First-principles data

Within PBEsol, CaBi3 (Pm-3m) (remark: doubtful) is found to have an electronic DOS in a window of about ±0.2 eV centered on the Fermi energy of 0.450 states/eV per atom and a mean Fermi velocity ⟨v_F⟩ of 9.776 10⁵ m/s. Within PBE, ordered Ga0.75In0.25N (Pm-3m) is found to have an electronic DOS in a window of about ±0.2 eV centered on the Fermi energy of 0.059 states/eV per atom. HfZr2TiSi4 (Pm) (+3% biaxial strain in the (001) plane, other dimensions held) was studied in WC, where its electronic DOS in a window of about ±0.2 eV centered on the Fermi energy equals 0.296 states/eV per atom. Ba2TiTaO6 (P4/mmm) was studied in revTPSS, where its electronic DOS in a window of about ±0.2 eV centered on the Fermi energy equals 0.229 states/eV per atom. KScPb2O6 (Amm2) (pressure: 10 GPa) was studied in PBEsol, where its electronic DOS in a window of about ±0.2 eV centered on the Fermi energy equals 0.018 states/eV per atom. Within PBE, a sheet of TiSSe is found to have an electronic DOS in a window of about ±0.2 eV centered on the Fermi energy of 0.230 states/eV per atom and a mean in-plane stiffness (2D Young's modulus) of 66.09 N/m. C15 ZrV2 (Fd-3m) ((001)-plane biaxial strain: -2.4%) was studied in LAK, where its electronic DOS in a window of about ±0.2 eV centered on the Fermi energy equals 2.060 states/eV per atom. Within r2SCAN, rock-salt SiC is found to have an electronic DOS in a window of about ±0.2 eV centered on the Fermi energy of 0.124 states/eV per atom. Within r2SCAN, ScTaInAs (Pmmn) is found to have an electronic DOS in a window of about ±0.2 eV centered on the Fermi energy of 0.443 states/eV per atom. Within r2SCAN, α-MoSi2 is found to have an electronic DOS in a window of about ±0.2 eV centered on the Fermi energy of 0.071 states/eV per atom. Within PBE, RuCo2Si6 (P-3m1) ((11-20)-plane biaxial strain: +2%) is found to have an electronic DOS in a window of about ±0.2 eV centered on the Fermi energy of 0.389 states/eV per atom. LuPdIn (P-62m) ((0001)-plane biaxial strain: -1%) was studied in r2SCAN, where its electronic DOS in a window of about ±0.2 eV centered on the Fermi energy equals 0.584 states/eV per atom and its mean in-plane stress (negative in compression) equals -1.498 GPa. RuNiGe4 (R-3m) (under uniaxial strain of +2% in the [11-20] direction) was studied in PBEsol, where its electronic DOS in a window of about ±0.2 eV centered on the Fermi energy equals 0.494 states/eV per atom, its strain energy equals 1.061 meV atom⁻¹ and its longitudinal stress in uniaxial tension (+) or compression (−) equals 1.128 GPa. Within LDA, ordered NiGe0.5Si0.5 (Pmc2_1) is found to have an electronic DOS in a window of about ±0.2 eV centered on the Fermi energy of 0.272 states/eV per atom. GeH4 (Cmcm) was studied in PBEsol, where its electronic DOS in a window of about ±0.2 eV centered on the Fermi energy equals 0.138 states/eV per atom. Within r2SCAN, Zn2C (Pnnm) is found to have an electronic DOS in a window of about ±0.2 eV centered on the Fermi energy of 0.089 states/eV per atom. Within PBEsol, Fe3Co2Mn (P4/mmm) is found to have an electronic DOS in a window of about ±0.2 eV centered on the Fermi energy of 0.887 states/eV per atom, a DOS spin polarization near E_F of 16.40 % and a largest local magnetic moment (spin contribution) of 2.784 μ_B. TiZr2N3 (P-3m1) was studied in LDA, where its electronic DOS in a window of about ±0.2 eV centered on the Fermi energy equals 0.330 states/eV per atom. Pd3TeSe5 (P3m1) was studied in LDA (VWN), where its electronic DOS in a window of about ±0.2 eV centered on the Fermi energy equals 0.433 states/eV per atom. Within PBE, AgSn3 (Pm-3m) (sheared by +3% between the [001] and [110] axes) (remark: doubtful) is found to have an electronic DOS in a window of about ±0.2 eV centered on the Fermi energy of 0.391 states/eV per atom and a strain energy of 1.023 meV atom⁻¹. Within PBE, hcp Pb is found to have an electronic DOS in a window of about ±0.2 eV centered on the Fermi energy of 0.563 states/eV per atom. Ta2WPtSi4 (Pm) (under uniaxial strain of +1.5% in the [010] direction) was studied in PBEsol, where its electronic DOS in a window of about ±0.2 eV centered on the Fermi energy equals 0.591 states/eV per atom. Within PBE, B2 GaNi is found to have an electronic DOS in a window of about ±0.2 eV centered on the Fermi energy of 0.447 states/eV per atom, a mean Fermi velocity ⟨v_F⟩ of 7.116 10⁵ m/s, a Drude plasma energy ħω_p averaged over directions of 7.026 eV and a ρ_0λ averaged over transport directions of 7.351 10⁻¹⁶ Ω m². Within revTPSS, D022 VNi3 (I4/mmm) (at 4 GPa) is found to have an electronic DOS in a window of about ±0.2 eV centered on the Fermi energy of 0.667 states/eV per atom and a mean Fermi velocity ⟨v_F⟩ of 2.728 10⁵ m/s.